Relaxed structures from a DFT study of an In vacancy near the interface of Al2O3 on cation-terminated In0.5Ga0.5As(001)

They can include metastable forms and reference structures, such as a clean host or a free molecule. Learned potentials proposed many of the starting structures, and made any amorphous part.

A periodic cell (Al58As48Ga28H2In27O98, charge +3), relaxed in r2SCAN:
261
Lattice="11.849 0 0 0 11.7451 0 0.4268 0.5867 31.418" pbc="T T T"
In 0.478 0.097 0.039
O 1.096 3.871 0.006
Ga 9.086 3.127 0.094
O 7.882 10.628 0.195
Ga 2.835 3.11 0.311
In 11.402 6.859 0.357
In 6.166 0.116 0.536
Ga 2.894 9.196 0.867
Ga 8.964 9.33 0.929
As 4.413 4.76 1.517
As 10.178 4.838 1.581
As 7.777 1.805 1.767
As 7.56 7.44 1.752
As 1.801 1.47 1.863
As 1.53 7.623 2.035
As 4.399 10.641 2.041
As 10.571 10.848 1.951
In 0.45 3.589 2.3
In 6.04 3.336 3.028
Ga 3.132 6.098 3.216
In 5.959 8.904 3.204
Ga 8.913 6.11 3.315
Ga 9.099 0.315 3.459
Ga 3.101 0.33 3.567
In 0.09 9.362 3.56
As 1.687 4.55 4.483
As 7.552 10.457 4.568
As 4.628 1.834 4.66
As 7.668 4.528 4.725
As 4.359 7.586 4.741
As 10.321 7.633 4.71
As 1.709 10.922 5.25
As 10.498 1.083 5.435
Ga 3.028 3.069 6.015
In 0.115 6.045 5.998
In 6.059 0.196 6.118
In 6.013 6.034 6.133
Ga 8.888 9.094 6.107
Ga 8.998 2.959 6.242
Ga 3.075 9.089 6.269
As 1.682 1.283 7.191
As 10.207 10.887 7.243
As 4.288 4.617 7.535
As 10.376 4.586 7.511
As 1.617 7.567 7.544
As 7.612 7.552 7.573
As 7.463 1.729 7.691
As 4.537 10.463 7.655
In 11.871 9.252 8.803
In 11.917 2.942 8.86
Ga 3.083 0.183 8.982
Ga 8.88 0.246 9.034
Ga 2.962 6.078 9.019
Ga 9.043 6.101 8.997
In 5.893 3.247 9.099
In 6.047 8.941 9.134
As 1.61 4.519 10.386
As 10.364 7.673 10.384
As 1.638 10.524 10.427
As 4.342 1.692 10.498
As 10.317 1.656 10.483
As 7.635 4.678 10.451
As 4.354 7.492 10.497
As 7.597 10.494 10.524
Ga 8.99 3.21 11.941
In 11.917 6.095 11.895
Ga 2.946 8.975 11.892
In 6.017 0.259 11.983
Ga 2.98 3.154 11.954
In 6.065 6.114 11.981
Ga 8.969 9.009 11.97
In 11.928 11.95 11.993
As 4.453 4.587 13.348
As 4.329 10.462 13.273
As 7.62 1.785 13.41
As 1.619 7.565 13.449
As 10.299 10.471 13.421
As 1.609 1.759 13.45
As 10.319 4.678 13.454
As 7.599 7.597 13.484
Ga 3.14 6.086 14.787
Ga 3.017 11.926 14.751
In 5.923 9.12 14.864
Ga 8.969 12.001 14.862
In 11.784 3.122 15.031
In 5.986 3.174 14.976
Ga 8.994 6.131 15.026
In 11.746 8.931 15.01
As 1.972 4.407 16.176
As 1.561 10.598 16.198
As 4.575 1.345 16.256
As 7.396 10.764 16.254
As 4.438 7.528 16.356
As 10.351 1.497 16.514
As 7.652 4.544 16.478
As 10.329 7.462 16.634
Ga 2.867 9.031 17.523
Ga 8.737 9.131 17.479
Ga 3.175 2.686 17.647
In 6.442 6.462 17.759
Ga 8.884 2.803 17.998
In 0.499 0.382 18.077
In 1.629 5.782 18.238
O 1.49 7.848 18.183
In 6.128 0.371 18.354
O 7.356 8.195 18.387
O 1.636 2.11 18.592
O 7.859 1.505 18.942
O 4.338 3.368 18.926
H 9.645 3.714 18.988
O 3.064 10.049 18.98
O 8.734 10.205 19.09
O 3.356 6.03 19.521
O 4.364 0.768 19.596
Al 0.922 8.411 19.73
O 5.833 10.364 19.721
O 0.799 4.656 19.789
Al 4.625 4.842 19.798
O 6.054 5.891 19.766
Al 7.257 9.326 19.777
O 11.29 9.296 19.825
O 11.664 11.745 19.981
Al 1.188 2.95 20.099
Al 10.137 10.699 20.136
Al 4.09 10.825 20.135
Al 4.419 2.272 20.624
O 11.893 7.113 20.659
Al 8.032 1.518 20.777
O 11.492 2.537 20.826
O 6.308 2.265 20.912
O 2.292 8.366 20.876
O 9.594 0.552 21.116
O 2.639 2.949 21.104
Al 3.139 6.876 21.051
O 7.208 8.242 21.211
Al 0.485 5.564 21.267
O 4.768 4.07 21.382
Al 6.237 6.739 21.357
O 8.596 3.145 21.515
Al 10.896 8.45 21.46
O 9.501 9.673 21.487
Al 11.444 0.872 21.644
O 3.228 10.662 21.78
Al 6.779 3.721 21.943
Al 10.324 3.329 21.956
O 2.166 5.689 21.982
O 4.598 6.96 21.977
O 7.371 11.979 21.956
O 4.341 1.226 22.198
O 10.958 4.978 22.208
O 1.271 0.963 22.397
O 6.961 5.479 22.37
Al 2.165 9.309 22.407
Al 3.094 4.108 22.459
O 9.845 7.463 22.521
O 0.337 9.159 22.501
Al 8.43 8.63 22.564
Al 6.012 1.116 22.669
Al 8.999 11.522 22.834
Al 2.895 12.126 22.836
O 10.876 11.5 23.052
O 11.038 2.385 23.272
O 6.549 2.736 23.39
Al 10.281 6.074 23.502
O 1.621 3.796 23.622
O 2.871 8.12 23.58
O 4.179 4.783 23.718
O 8.539 10.024 23.743
Al 1.066 2.1 23.806
Al 3.808 6.587 23.848
Al 11.844 10.302 23.843
O 7.591 7.738 23.891
O 8.865 1.217 23.978
O 1.833 10.381 24.047
Al 7.266 6.032 24.075
O 8.959 5.222 24.259
O 6.196 0.508 24.427
O 2.821 1.323 24.372
O 11.757 6.394 24.454
Al 7.364 1.823 24.643
O 5.298 6.844 24.746
Al 1.193 5.144 24.762
Al 10.338 1.737 24.926
Al 2.417 9.004 25.061
O 12.114 1.492 25.249
Al 8.182 8.983 25.157
O 11.043 9.601 25.244
Al 5.058 4.655 25.262
O 6.815 4.816 25.277
O 2.642 5.989 25.27
O 6.37 9.59 25.442
O 9.491 7.609 25.598
Al 8.565 4.187 25.736
Al 11.414 7.807 25.726
O 10.272 3.416 25.827
Al 3.71 1.48 25.904
Al 5.415 8.194 25.905
Al 6.095 11.267 25.9
O 4.642 3.044 25.997
O 7.858 2.564 26.115
O 1.263 8.346 26.197
O 3.74 8.783 26.186
O 9.772 0.547 26.31
O 1.061 4.353 26.354
O 4.587 11.833 26.586
O 8.609 9.747 26.742
Al 10.305 10.55 26.708
Al 0.755 1.101 26.861
O 4.546 5.381 26.921
Al 2.638 5.144 27.061
O 11.159 6.597 27.099
Al 9.391 6.694 27.099
O 6.597 7.515 27.101
O 12.113 11.223 27.068
O 2.413 1.525 27.151
Al 11.448 3.735 27.152
O 8.744 5.079 27.29
O 6.963 12.089 27.262
Al 8.481 1.304 27.399
Al 2.62 8.138 27.574
Al 4.875 3.686 27.762
O 11.587 2.131 27.911
O 1.941 6.505 28.015
Al 5.618 6.36 28.125
Al 7.637 8.883 28.069
O 10.837 9.494 28.222
O 3.127 3.85 28.267
O 4.191 7.606 28.389
Al 5.434 12.127 28.406
O 4.933 2.117 28.508
O 6.288 4.637 28.49
Al 12.133 6.283 28.506
O 8.88 7.504 28.515
O 6.062 9.762 28.493
O 8.874 2.697 28.577
Al 12.233 10.454 28.615
Al 8.029 4.233 28.728
O 1.977 9.556 28.671
Al 3.106 1.971 28.776
O 11.842 4.557 28.792
O 9.238 12.083 28.869
Al 10.551 1.47 29.234
O 3.725 11.924 29.196
Al 5.197 8.588 29.447
Al 9.997 8.547 29.479
O 8.434 9.54 29.565
O 11.475 7.275 29.749
O 11.758 11.815 29.719
O 6.185 7.134 29.756
Al 3.034 10.476 29.763
Al 8.078 11.198 29.839
O 6.525 12.073 29.912
O 1.772 2.167 29.974
Al 0.677 3.552 30.116
O 8.311 4.736 30.458
O 10.921 2.701 30.618
O 4.168 9.374 30.617
H 4.278 3.184 30.681
O 10.462 8.957 31.199
O 2.098 10.735 31.235
In 6.967 6.22 31.41

A periodic cell (Al58As48Ga28H2In27O98, charge +3), relaxed in r2SCAN:
261
Lattice="11.849 0 0 0 11.7451 0 0.4268 0.5867 31.418" pbc="T T T"
In 0.481 0.169 0.037
In 6.558 5.662 -0.001
Ga 9.122 3.177 0.098
Ga 2.657 3.355 0.237
O 7.881 10.642 0.18
In 11.453 6.697 0.343
In 6.114 0.091 0.49
Ga 2.888 9.219 0.882
Ga 8.979 9.321 0.878
As 4.353 4.83 1.512
As 7.662 1.859 1.657
As 10.294 4.73 1.704
As 7.54 7.495 1.762
As 1.685 1.709 1.876
As 10.551 10.877 1.92
As 1.484 7.661 2.041
As 4.388 10.663 2.075
In 5.959 3.368 3.005
In 11.845 3.155 3.214
Ga 3.066 6.14 3.203
Ga 8.933 6.132 3.245
Ga 9.007 0.445 3.266
In 5.987 8.971 3.289
Ga 3.027 0.441 3.467
In 11.889 9.413 3.576
As 1.707 4.601 4.623
As 7.662 10.518 4.595
As 4.592 1.858 4.659
As 7.552 4.675 4.663
As 10.311 7.639 4.723
As 4.294 7.643 4.752
As 10.358 1.687 4.87
As 1.678 11.013 5.236
In 6.091 0.252 6.092
Ga 3.048 3.106 6.09
Ga 8.932 3.193 6.133
In 0.131 6.138 6.079
In 5.95 6.127 6.158
Ga 8.992 9.152 6.204
Ga 3.048 9.169 6.284
As 1.675 1.284 7.181
As 10.434 10.754 7.381
As 10.365 4.643 7.526
As 7.603 1.728 7.627
As 4.352 4.601 7.59
As 1.664 7.608 7.623
As 7.624 7.57 7.587
As 4.574 10.498 7.635
In 11.891 2.933 8.818
Ga 3.076 0.175 8.965
Ga 8.999 0.195 8.999
Ga 3.001 6.068 9.045
Ga 9.027 6.106 9.023
In 11.837 9.147 8.953
In 5.981 3.177 9.075
In 6.052 8.974 9.137
As 1.623 4.491 10.366
As 1.677 10.489 10.443
As 10.357 1.636 10.494
As 4.377 1.664 10.473
As 7.655 4.643 10.468
As 4.393 7.486 10.511
As 10.36 7.578 10.488
As 7.642 10.496 10.516
Ga 3.011 3.142 11.924
Ga 9.023 3.184 11.942
In 11.959 6.025 11.938
Ga 2.979 8.966 11.914
In 6.031 0.245 11.977
In 6.089 6.096 11.986
Ga 8.976 9.012 11.989
In 11.965 11.934 11.999
As 4.473 4.565 13.343
As 4.373 10.434 13.292
As 1.659 1.742 13.445
As 7.652 1.757 13.408
As 10.336 10.451 13.428
As 10.346 4.626 13.483
As 1.648 7.54 13.458
As 7.626 7.57 13.497
Ga 3.171 6.071 14.791
Ga 3.051 11.913 14.753
In 5.957 9.094 14.884
Ga 9.002 11.984 14.865
In 11.821 3.084 15.049
In 6.008 3.152 14.969
Ga 9.028 6.114 15.034
In 11.759 8.903 15.02
As 1.999 4.393 16.176
As 1.584 10.579 16.189
As 4.602 1.331 16.263
As 7.436 10.742 16.256
As 4.459 7.507 16.368
As 10.385 1.46 16.527
As 7.678 4.521 16.471
As 10.368 7.419 16.659
Ga 2.883 9.019 17.525
Ga 8.772 9.107 17.483
Ga 3.194 2.675 17.646
In 6.469 6.439 17.759
Ga 8.91 2.782 17.995
In 0.541 0.347 18.093
In 1.638 5.774 18.234
O 1.503 7.84 18.184
In 6.145 0.358 18.352
O 7.378 8.177 18.38
O 1.653 2.098 18.587
O 7.877 1.49 18.936
O 4.356 3.36 18.92
H 9.67 3.698 18.981
O 3.068 10.05 18.975
O 8.75 10.19 19.09
O 3.366 6.022 19.517
O 4.378 0.758 19.591
Al 0.929 8.399 19.731
O 5.841 10.348 19.708
O 0.81 4.648 19.783
Al 4.636 4.834 19.795
O 6.066 5.881 19.762
Al 7.269 9.313 19.767
O 11.297 9.285 19.824
O 11.682 11.733 19.989
Al 1.199 2.94 20.092
Al 10.149 10.693 20.138
Al 4.1 10.817 20.132
Al 4.432 2.263 20.618
O 11.902 7.104 20.66
Al 8.044 1.507 20.772
O 11.502 2.529 20.814
O 6.32 2.255 20.901
O 2.301 8.36 20.873
Al 3.15 6.87 21.046
O 9.606 0.544 21.111
O 2.651 2.941 21.094
O 7.22 8.234 21.202
Al 0.496 5.554 21.264
O 4.781 4.059 21.377
Al 6.248 6.731 21.354
O 8.607 3.136 21.506
Al 10.904 8.444 21.463
O 9.511 9.673 21.494
Al 11.452 0.87 21.652
O 3.241 10.654 21.778
Al 10.334 3.32 21.946
Al 6.789 3.71 21.936
O 7.378 11.962 21.941
O 2.177 5.683 21.977
O 4.609 6.954 21.97
O 4.351 1.217 22.19
O 10.967 4.967 22.203
O 1.283 0.954 22.392
O 6.971 5.467 22.361
Al 2.174 9.303 22.406
Al 3.105 4.099 22.453
O 9.847 7.454 22.513
O 0.346 9.151 22.505
Al 8.433 8.622 22.562
Al 6.022 1.102 22.659
Al 9.007 11.502 22.825
Al 2.906 12.119 22.832
O 10.883 11.49 23.055
O 11.048 2.359 23.251
O 6.559 2.721 23.379
Al 10.288 6.068 23.495
O 1.625 3.787 23.605
O 2.884 8.117 23.578
O 4.187 4.776 23.71
O 8.54 10.012 23.744
Al 1.078 2.089 23.803
Al 3.812 6.58 23.842
Al 11.854 10.296 23.847
O 7.585 7.729 23.88
O 8.866 1.202 23.962
O 1.844 10.377 24.046
Al 7.281 6.021 24.064
O 8.966 5.212 24.246
O 6.2 0.492 24.414
O 2.829 1.324 24.364
O 11.764 6.393 24.441
Al 7.367 1.807 24.634
Al 1.198 5.139 24.742
O 5.296 6.83 24.75
Al 10.341 1.707 24.906
Al 2.431 9 25.061
O 12.118 1.471 25.24
Al 8.182 8.972 25.158
O 11.046 9.598 25.248
Al 5.064 4.665 25.26
O 6.822 4.809 25.266
O 2.646 5.981 25.256
O 6.371 9.578 25.442
O 9.486 7.602 25.581
Al 8.564 4.174 25.722
Al 11.421 7.811 25.717
O 10.265 3.39 25.787
Al 3.711 1.486 25.9
Al 5.419 8.182 25.909
Al 6.093 11.257 25.89
O 4.648 3.048 25.992
O 7.854 2.553 26.105
O 1.271 8.35 26.193
O 3.746 8.778 26.194
O 9.768 0.531 26.296
O 1.059 4.337 26.323
O 4.588 11.835 26.576
Al 10.303 10.539 26.722
O 8.612 9.729 26.751
Al 0.754 1.084 26.858
O 4.549 5.383 26.923
Al 2.637 5.138 27.043
O 2.411 1.519 27.144
Al 11.437 3.709 27.102
O 11.163 6.626 27.084
Al 9.397 6.69 27.086
O 6.597 7.502 27.105
O 12.104 11.212 27.086
O 6.959 12.081 27.247
O 8.759 5.068 27.271
Al 8.478 1.295 27.386
Al 2.615 8.137 27.582
Al 4.878 3.689 27.759
O 11.578 2.116 27.894
O 1.937 6.495 27.993
Al 5.615 6.359 28.134
Al 7.645 8.862 28.083
O 3.121 3.842 28.241
O 10.838 9.481 28.248
O 4.182 7.606 28.403
Al 5.426 12.135 28.385
O 4.932 2.124 28.511
O 6.298 4.638 28.49
Al 12.131 6.26 28.482
O 8.882 7.485 28.514
O 6.078 9.742 28.503
O 8.868 2.689 28.571
Al 12.22 10.457 28.642
Al 8.045 4.241 28.725
O 11.764 4.545 28.702
O 1.968 9.559 28.696
Al 3.1 1.981 28.772
O 9.234 12.071 28.849
Al 10.531 1.479 29.227
O 3.722 11.93 29.183
Al 10.011 8.505 29.497
Al 5.188 8.59 29.459
O 8.451 9.52 29.585
O 11.467 7.22 29.746
O 11.742 11.823 29.739
O 6.178 7.134 29.764
Al 3.027 10.494 29.776
Al 8.077 11.182 29.822
O 6.518 12.052 29.88
O 1.751 2.179 29.958
Al 0.652 3.582 30.02
O 8.346 4.778 30.45
O 10.913 2.723 30.594
O 4.16 9.388 30.629
H 4.163 3.262 30.758
O 1.496 4.692 31.088
O 10.469 8.854 31.233
O 2.123 10.809 31.26

A periodic cell (Al58As48Ga28H2In27O98, charge +4, net moment 1 μB), relaxed in r2SCAN:
261
Lattice="11.849 0 0 0 11.7451 0 0.4268 0.5867 31.418" pbc="T T T"
In 0.493 0.103 0.016
O 1.099 3.871 0.005
Ga 9.095 3.124 0.09
O 7.884 10.627 0.194
Ga 2.834 3.094 0.296
In 11.411 6.856 0.347
In 6.173 0.118 0.534
Ga 2.901 9.197 0.858
Ga 8.957 9.317 0.913
As 4.421 4.746 1.512
As 10.179 4.843 1.575
As 7.558 7.432 1.745
As 7.794 1.801 1.777
As 1.796 1.466 1.859
As 10.587 10.83 1.93
As 1.544 7.612 2.021
As 4.401 10.644 2.038
In 0.457 3.599 2.275
In 6.044 3.326 3.027
Ga 3.148 6.096 3.203
In 5.963 8.905 3.188
Ga 8.915 6.109 3.306
Ga 9.11 0.265 3.424
In 0.089 9.33 3.532
Ga 3.094 0.328 3.558
As 1.69 4.556 4.465
As 7.549 10.456 4.579
As 4.616 1.837 4.654
As 7.676 4.524 4.724
As 4.359 7.595 4.732
As 10.315 7.629 4.706
As 1.673 10.937 5.232
As 10.429 1.011 5.529
Ga 3.012 3.074 5.999
In 0.126 6.052 5.977
In 6.047 0.207 6.108
In 6.001 6.033 6.128
Ga 8.877 9.075 6.105
Ga 8.997 3.03 6.303
Ga 3.059 9.095 6.254
As 1.639 1.296 7.162
As 10.189 10.842 7.288
As 4.281 4.61 7.527
As 10.401 4.618 7.535
As 1.62 7.564 7.537
As 7.597 7.551 7.572
As 4.515 10.478 7.636
As 7.474 1.717 7.688
In 11.887 9.227 8.825
In 11.917 2.957 8.883
Ga 3.058 0.19 8.97
Ga 2.963 6.077 9.012
Ga 9.029 6.116 9.006
Ga 8.874 0.239 9.059
In 5.89 3.251 9.089
In 6.028 8.954 9.124
As 1.614 4.531 10.395
As 7.635 4.674 10.447
As 10.356 7.674 10.396
As 1.636 10.527 10.432
As 4.336 1.692 10.485
As 10.316 1.659 10.487
As 4.351 7.493 10.488
As 7.58 10.493 10.534
Ga 2.983 3.156 11.949
Ga 8.99 3.214 11.94
In 11.913 6.098 11.902
Ga 2.948 8.975 11.886
In 6.004 0.269 11.984
In 6.058 6.114 11.968
Ga 8.958 9.013 11.972
In 11.923 11.955 11.995
As 4.455 4.588 13.344
As 4.327 10.459 13.272
As 1.615 1.758 13.448
As 7.616 1.795 13.407
As 1.626 7.563 13.448
As 10.284 10.485 13.418
As 10.324 4.671 13.458
As 7.591 7.595 13.483
Ga 3.018 11.923 14.747
Ga 3.141 6.078 14.793
In 5.908 9.109 14.863
Ga 8.961 12.021 14.865
In 11.788 3.109 15.036
In 5.998 3.196 14.974
Ga 8.969 6.106 15.007
In 11.778 8.972 14.982
As 4.592 1.35 16.238
As 1.98 4.39 16.178
As 1.574 10.606 16.212
As 7.359 10.79 16.243
As 4.436 7.518 16.362
As 10.353 1.491 16.523
As 7.655 4.553 16.494
As 10.274 7.542 16.56
Ga 2.864 9.016 17.528
Ga 8.707 9.171 17.506
Ga 3.188 2.66 17.673
In 6.444 6.475 17.776
Ga 8.895 2.803 18.012
In 0.499 0.374 18.097
In 1.657 5.767 18.247
O 1.477 7.834 18.175
In 6.127 0.389 18.394
O 7.346 8.217 18.406
O 1.639 2.103 18.599
O 4.348 3.368 18.929
O 7.866 1.51 18.95
H 9.655 3.725 18.991
O 3.082 10.044 18.971
O 8.722 10.233 19.098
O 3.37 6.03 19.523
O 4.346 0.775 19.589
Al 0.903 8.395 19.724
O 5.835 10.386 19.74
O 0.803 4.652 19.789
Al 4.635 4.839 19.807
O 6.063 5.89 19.773
Al 7.254 9.341 19.808
O 11.278 9.293 19.816
O 11.666 11.743 19.996
Al 1.188 2.946 20.108
Al 10.138 10.705 20.149
Al 4.082 10.829 20.14
Al 4.418 2.269 20.64
O 11.876 7.105 20.654
Al 8.033 1.517 20.791
O 11.488 2.539 20.823
O 6.305 2.255 20.912
O 2.28 8.359 20.863
O 9.593 0.552 21.125
O 2.643 2.948 21.107
Al 3.137 6.875 21.054
O 7.2 8.245 21.224
Al 0.48 5.561 21.267
O 4.775 4.064 21.388
Al 6.237 6.738 21.369
O 8.592 3.145 21.519
Al 10.885 8.445 21.459
O 9.489 9.665 21.481
Al 11.44 0.881 21.664
O 3.219 10.655 21.773
Al 6.771 3.717 21.949
Al 10.32 3.329 21.958
O 2.162 5.686 21.977
O 4.596 6.957 21.978
O 7.37 11.973 21.963
O 4.34 1.205 22.198
O 10.956 4.975 22.211
O 1.272 0.963 22.4
O 6.959 5.475 22.376
Al 2.156 9.302 22.398
Al 3.089 4.11 22.465
O 9.84 7.46 22.524
O 0.33 9.156 22.496
Al 8.427 8.628 22.574
Al 6.009 1.104 22.68
Al 8.995 11.523 22.847
Al 2.889 12.109 22.845
O 10.871 11.496 23.058
O 11.038 2.371 23.262
O 6.542 2.729 23.392
Al 10.28 6.073 23.506
O 1.619 3.796 23.624
O 2.865 8.116 23.573
O 4.177 4.782 23.719
O 8.541 10.021 23.749
Al 1.074 2.098 23.811
Al 11.842 10.297 23.841
Al 3.807 6.587 23.853
O 7.589 7.735 23.898
O 8.861 1.221 23.984
O 1.835 10.382 24.037
Al 7.267 6.03 24.081
O 8.959 5.219 24.262
O 6.195 0.505 24.435
O 2.823 1.32 24.374
O 11.758 6.394 24.453
Al 7.358 1.825 24.651
O 5.3 6.841 24.747
Al 1.193 5.146 24.764
Al 10.339 1.734 24.926
Al 2.419 9.004 25.054
Al 8.184 8.98 25.163
O 11.045 9.598 25.244
O 12.115 1.495 25.251
Al 5.059 4.652 25.262
O 6.816 4.81 25.28
O 2.643 5.99 25.271
O 6.374 9.588 25.447
O 9.494 7.607 25.599
Al 8.567 4.184 25.737
Al 11.416 7.807 25.725
O 10.274 3.413 25.824
Al 3.713 1.477 25.905
Al 5.419 8.192 25.905
Al 6.096 11.263 25.907
O 4.645 3.041 25.998
O 7.857 2.563 26.124
O 1.266 8.346 26.193
O 3.742 8.784 26.178
O 9.775 0.546 26.31
O 1.064 4.353 26.356
O 4.59 11.831 26.594
O 8.614 9.745 26.747
Al 10.309 10.548 26.707
Al 0.757 1.102 26.861
O 4.549 5.378 26.921
Al 11.449 3.735 27.149
Al 2.642 5.143 27.062
O 11.163 6.596 27.097
Al 9.395 6.69 27.098
O 6.603 7.513 27.102
O 12.116 11.223 27.065
O 2.416 1.525 27.153
O 8.751 5.074 27.291
O 6.965 12.086 27.268
Al 8.484 1.298 27.398
Al 2.624 8.139 27.567
Al 4.88 3.686 27.762
O 11.593 2.134 27.914
O 1.947 6.506 28.014
Al 5.622 6.358 28.121
Al 7.644 8.878 28.072
O 10.842 9.492 28.221
O 3.131 3.85 28.27
O 4.197 7.61 28.381
Al 5.436 12.13 28.407
O 4.938 2.119 28.511
O 6.295 4.635 28.491
Al 12.139 6.284 28.5
O 8.885 7.499 28.516
O 6.074 9.762 28.501
O 8.89 2.692 28.583
Al 0.388 10.454 28.611
Al 8.035 4.226 28.725
O 1.981 9.556 28.666
Al 3.111 1.973 28.773
O 11.843 4.559 28.791
O 9.238 12.077 28.868
Al 10.543 1.477 29.228
O 3.728 11.928 29.2
Al 5.201 8.586 29.444
Al 10.004 8.544 29.476
O 8.441 9.534 29.572
O 11.48 7.273 29.745
O 11.761 11.819 29.713
O 6.185 7.129 29.756
Al 3.038 10.474 29.756
Al 8.076 11.191 29.833
O 6.527 12.076 29.916
O 1.783 2.175 29.978
Al 0.678 3.554 30.108
O 8.312 4.725 30.46
O 10.927 2.701 30.62
O 4.172 9.374 30.614
H 4.294 3.177 30.68
O 10.473 8.955 31.197
O 2.101 10.732 31.231
In 6.966 6.207 31.399
